{"formula": "Si(100)-(2×1):H,OH with one of each on every dimer and all OH along the same edge of the row", "case": "C atom (bonded to 3 H and C; one of 3 alike) of intact adsorbed AlEt3, coverage 0.85 per nm²", "xc": "HSE06 ΔSCF on r²SCAN+rVV10 geometries", "remark": "not checked against measurements", "C 1s chemical shift ΔEb against C with 3 H and one C as neighbours in a free triethylaluminium (TEAl) molecule [eV]": -1.76}
{"formula": "low quartz (O2Si)", "case": "arsenic–oxygen defect pair (As_Si–O_i), in its lowest form at each charge", "xc": "DD-r²SCAN", "remark": "not checked against measurements", "relaxation volume of the defect with charge +1, electron chemical potential at the VBM [Å^3]": 10.7, "charge-state +1 relaxation volume, Fermi level pinned to the conduction band edge [Å^3]": 31.3, "slope of defect formation energy vs. (001) biaxial tensile strain, charge state +1, Fermi level at VBM [meV/%]": -5, "lowest slope of formation energy vs. tensile strain among defect orientations, uniaxial stress along [100], charge +1, Fermi level at the valence band maximum [meV/%]": -7, "max ∂E_form/∂ε for [100] uniaxial stress, tension positive, maximum taken over orientations, charge state q = +1, εF = VBM [meV/%]": 1}
{"formula": "Ge5Ir3La2", "sg": "Ibam, orthorhombic", "case": "r2SCAN structure, axes c < a < b", "xc": "GGA-PBEsol", "ballistic-limit conductance per cross-sectional area, current crossing the (111) plane [×10¹⁵ S/m²]": 0.243}
{"formula": "gas-phase ion-pair formation e⁻ + InHEt → InH⁻ + C2H5⁺ + e⁻", "xc": "CCSD(T)//ωB97X-D3(BJ)", "remark": "not checked against measurements", "thermodynamic energy threshold E_thr at 0 K [eV]": 8.67}
{"formula": "reaction Ru(C6H6)(chd)(g) + 5 CH3CH2OH(g) → Ru(s) + 5 CH3CHO(g) + 6 C2H4(g)", "case": "chd: 1,3-cyclohexadiene", "xc": "r²SCAN+rVV10//rev-vdW-DF2", "remark": "this method missed its lab check, putting depositions too far uphill", "electronic energy change of the reaction, ΔE [eV]": 5.42, "thermodynamic driving force as ΔG of reaction at 200 °C, each gas at 1 bar [eV]": 0.39, "thermodynamic driving force as ΔG of reaction at 300 °C, each gas at 1 bar [eV]": -0.50, "thermodynamic driving force as ΔG of reaction at 400 °C, each gas at 1 bar [eV]": -1.39}
{"formula": "fluorinated (10-10)-oriented wurtzite ZnO, fluorine areal density 11.9×10¹⁴ cm⁻²", "case": "ligand transfer F* + Hacac → acac* + HF, which hands acac to a top Zn atom (originally bonded to 4 F and 1 O), 1.34 nm² cell", "xc": "HSE06-D3(BJ)//r²SCAN+rVV10", "remark": "not checked against measurements; the surface is metastable, as it has a lower form", "energy of adsorption before the reaction step (negative if bound) [eV]": -1.09, "reaction energy from the separated reactants to the separated products [eV]": -0.39, "reaction energy from the separated reactants to the adsorbed products, before desorption [eV]": -0.53, "desorption energy of the gaseous reaction product [eV]": 0.14, "net reaction energy including product desorption, relative to the separated reactants, for the lowest-energy surface form found [eV]": -0.62}
{"formula": "dissociative electron attachment to gas-phase NHF2 yielding H⁻ and NF2", "xc": "r²SCAN-D4//ωB97X-D3(BJ)", "remark": "not checked against measurements", "thermodynamic energy threshold E_thr at 0 K [eV]": 2.17}
{"formula": "amorphous In-Ga-Zn oxide (In:Ga:Zn = 1:1:2)", "case": "Ga atom (bonded to 4 O; 2.95 Å from the defect) at an O vacancy holding two H (charge 0; as two H on metals; the missing O was bonded to 1 In, 1 Ga and 2 Zn; nearest metals In at 1.9 Å, Zn at 2.4 Å, Zn at 2.4 Å, Ga at 2.7 Å and Zn at 3.4 Å)", "xc": "LAK on r²SCAN geometries", "remark": "such values missed their lab check; a learned potential made the glass; includes a lasting rearrangement of the glass; the sign means little, as η is near 1", "⁷¹Ga quadrupole coupling C_Q (eQV_zz/h) [MHz]": 12.2}
{"formula": "amorphous TiO2 with 4.1 OH per 100 Å² of surface", "case": "reaction O-[C3H9Si]* + MoO2Cl2 → O-MoOCl2(O[C3H9Si])* at a full inhibitor layer of (dimethylamino)trimethylsilane (bound by SiMe3(NMe2) + H* → SiC3H9* + C2H7N; 3.4 per nm²), less one molecule per cell,, 1.46 nm² cell", "xc": "r²SCAN+rVV10", "remark": "one patch of a glass that a learned potential made", "transition-state Bader charge of the reacting Si atom [e]": 2.97, "transition-state Bader charge of the reacting Mo atom [e]": 2.59}
{"formula": "2H-MoS2", "sg": "P63/mmc", "case": "interstitial Ni", "xc": "HSE06", "remark": "a lower state may be missing; this method missed its lab check on levels", "emission FWHM at 300 K for electron capture in charge state +1 [eV]": 0.23}
{"formula": "Ti on the Si site at the (113) twin boundary in C54 TiSi2", "case": "substituting on the most open Si site, one antisite atom per 0.72 nm², with a the shortest axis and c the longest", "xc": "r²SCAN", "remark": "not checked against measurements", "E_seg relative to a substitutional site in bulk TiSi2 (negative if bound) [eV]": -1.84}
{"formula": "the reaction Rh(CH2CHCH2)(CO)2* + H* → Rh(CO)2* + CH3CHCH2* on Rh(111)", "xc": "harmonic transition-state theory on RPBE//rev-vdW-DF2", "remark": "DFT didn't follow the whole path", "log10 of the forward rate coefficient in s⁻¹ per surface site at 200 °C, for unit coverages of the reactants": -2.9, "log10 of the forward rate coefficient in s⁻¹ per surface site at 300 °C, for unit coverages of the reactants": -0.2, "log10 of the forward rate coefficient in s⁻¹ per surface site at 400 °C, for unit coverages of the reactants": 1.7, "log10 kb (s⁻¹ per site, unit coverages) at 300 °C": 4.1}
{"formula": "Cr(CO)6 adsorbed on bare Ir(111)", "case": "coverage 0.98 per nm², intact", "xc": "rev-vdW-DF2", "remark": "the same calculation in r2SCAN+rVV10 missed its lab check; at best metastable, as a reacted form is lower in r2SCAN+rVV10", "adsorption energy (negative if bound) [eV]": -0.35}
{"formula": "gas-phase dissociative ionization e⁻ + mmp → CH3OCH2C(CH3)2 + O⁺ + 2 e⁻", "case": "parent molecule: 1-methoxy-2-methyl-2-propoxyl radical", "xc": "r²SCAN-D4//ωB97X-D3(BJ)", "remark": "not checked against measurements", "thermodynamic energy threshold E_thr at 0 K [eV]": 17.72}
{"formula": "Si0.5Ge0.5(100)-(2×1):H (1 H per dimer atom)", "case": "tetrakis(dimethylamido)hafnium adsorbed, 1.22 nm² cell", "xc": "optB88-vdW//r²SCAN+rVV10", "remark": "not checked against measurements; one random arrangement of the alloy", "ΔE_ads for the molecularly adsorbed state (negative = stable) [eV]": -0.87}
{"formula": "RhSi", "sg": "Pnma, orthorhombic", "case": "randomly distributed Rh vacancies, 6.0 per 100 lattice sites, or 12% of the Rh sites", "xc": "r²SCAN on PBEsol geometries", "density of states at the Fermi level [states/(eV atom)]": 0.29}
{"formula": "sinoite (N2OSi2)", "case": "hydrogen–hydrogen defect pair (H_i–H_i), charge +1, spin 1/2, about C1 symmetry, nucleus: Si with 1 O at 1.61 Å and 3 N at 1.70 to 1.82 Å, 3.35 Å from the atom with the most spin", "xc": "PBEsol on HSE06 geometries", "remark": "this charge is never the stable one; the isotropic part lacks core polarization", "²⁹Si isotropic hyperfine coupling constant [MHz]": 1.74, "²⁹Si dipolar hyperfine coupling T (A∥ = a_iso + 2T) [MHz]": -0.35}
{"formula": "InGaZnO4 in the amorphous phase", "case": "Ga atom (bonded to 4 O; 3.27 Å from the defect) at an O vacancy holding one H (charge +1; as H on metal; the missing O was bonded to 3 In and 1 Zn; nearest metals Zn at 1.8 Å, In at 2.2 Å, In at 2.3 Å, In at 2.5 Å and Zn at 3.0 Å)", "xc": "r²SCAN", "remark": "such values missed their lab check; a learned potential made the glass", "⁷¹Ga quadrupole coupling C_Q (eQV_zz/h) [MHz]": -19.7, "EFG asymmetry parameter η": 0.32}
{"formula": "(10-10)-oriented GaN functionalized with a single NH2 at every surface Ga site and a single H at every surface N site", "case": "reaction N-GaMe2* + NH2 → N-GaMe(CH2)* + NH3 (hydrogen abstraction by a radical; following N-H* + GaMe3 → N-GaMe2* + CH4; the grafted Ga is bonded to one N and one NH2 of the surface), 0.99 nm² cell", "xc": "rev-vdW-DF2//r²SCAN+rVV10", "remark": "not checked against measurements; no other adsorption site was searched", "energy change on reactant adsorption (adsorbed minus separated) [eV]": -0.22}
{"formula": "A15 Mo3Sn", "sg": "Pm-3n", "case": "r2SCAN structure", "xc": "r²SCAN + SOC", "vF (Fermi-surface average) [×10⁵ m/s]": 5.70}
{"formula": "cyclo[CCCHCHCH]* → CCHCHCHC* on Si-terminated TaSi2(10-12)", "xc": "harmonic transition-state theory on optB88-vdW//rev-vdW-DF2", "remark": "the same calculation in rev-vdW-DF2 missed its lab check on barriers; the surface itself rearranges", "log10(kf/s⁻¹) at 200 °C": 3.1, "log10(kf/s⁻¹) at 300 °C": 5.1, "log10(kf/s⁻¹) at 400 °C": 6.5}
{"formula": "the gas-phase dissociative ionization e⁻ + Si(GeH3)F3 → Si(GeH3)F2⁺ + F + 2 e⁻", "xc": "CCSD(T)//ωB97X-D3(BJ)", "remark": "not checked against measurements", "thermodynamic energy threshold E_thr at 0 K [eV]": 14.30}
{"formula": "NiSi", "sg": "Pnma, orthorhombic", "case": "diffusion of interstitial iron, axes b < a < c", "xc": "PBEsol on r²SCAN geometries", "magnetic moment of the iron atom in the minimum-energy configuration [μB]": 0.0}
{"formula": "gas-phase dissociative electron attachment e⁻ + TaEtCl → TaCl⁻ + C2H5", "xc": "PBE0-D3(BJ)//ωB97X-D3(BJ)", "remark": "not checked against measurements; a ground state's spin is unsure", "thermodynamic energy threshold E_thr at 0 K [eV]": 2.02}
{"formula": "gaseous NbCl2", "case": "name: niobium dichloride", "xc": "ωB97X-D3(BJ)", "zero-point vibrational energy [eV]": 0.052}
{"formula": "antipolar orthorhombic HfO2 (Pbca) with 6.25 cat.% La, 6.25 cat.% Y and charge-compensating oxygen vacancies (3.12% of O sites)", "case": "stress-free, one quasi-random Hf28La2Y2O62 cell", "xc": "LDA", "remark": "not checked against measurements", "total energy difference with respect to the polar Pca2_1 polymorph [meV per formula unit]": -2.2}
{"formula": "pair of neutral Al and Pd atoms in vacuum", "case": "lowest electronic state found, relative to the separate atoms", "xc": "scalar-relativistic LDA", "remark": "not checked against measurements", "interaction energy at a separation of 0.2 Å [eV]": 10764.7, "interaction energy at a separation of 0.25 Å [eV]": 6597.2, "interaction energy at a separation of 0.3 Å [eV]": 4332.8, "interaction energy at a separation of 0.35 Å [eV]": 3014.7, "interaction energy at a separation of 0.4 Å [eV]": 2151.6, "interaction energy at a separation of 0.45 Å [eV]": 1542.9}
{"formula": "gas-phase ion-pair formation e⁻ + GaH3(NHMe2) → GaH3⁻ + HNMe2⁺ + e⁻", "xc": "PBE0-D3(BJ)//ωB97X-D3(BJ)", "remark": "not checked against measurements", "thermodynamic energy threshold E_thr at 0 K [eV]": 8.73}
{"formula": "O vacancy near the interface of m-HfO2(001) on a-SiO2", "case": "0.5 Å into the monoclinic HfO2 from interface 2", "xc": "HISS", "remark": "one site in one model; includes a wider rearrangement of the stack; the same calculation in HSE06 missed its lab check", "E(+2/+1) − Ev, m-HfO2 [eV]": 3.78, "E(+1/0) − Ev, m-HfO2 [eV]": 3.98}
{"formula": "SiBrI3 adspecies on the Si termination of tetragonal MoSi2(112)", "xc": "optB88-vdW//rev-vdW-DF2", "remark": "the same calculation in rev-vdW-DF2 missed its lab check on binding energies", "ΔG_ads (harmonic approximation, 200 °C, 10 Pa) [eV]": 0.40, "ΔG_ads (harmonic approximation, 300 °C, 10 Pa) [eV]": 0.67, "ΔG_ads (harmonic approximation, 400 °C, 10 Pa) [eV]": 0.93}
{"formula": "m-Hf0.5Zr0.5O2 (001) slab in vacuum (P21/c, 2 cation layers)", "case": "Hf and Zr in alternate planes, with 2 H2O taken up on each face per 27 Å² cell", "xc": "HSE06 on r²SCAN+rVV10 geometries", "remark": "not checked against measurements; sensitive to the arrangement of H; the k-mesh can miss a band edge", "E_vac − E_CBM(bulk) at the surface with the higher vacuum level [eV]": 1.74, "χ (bulk CBM, lower-E_vac side) [eV]": 1.49}
{"formula": "dissociative ionization of gaseous SeCl(NH2) to SeCl⁺ + NH2 + 2e⁻ by electron impact", "xc": "PBE0-D3(BJ)//ωB97X-D3(BJ)", "remark": "not checked against measurements", "thermodynamic energy threshold E_thr at 0 K [eV]": 11.86}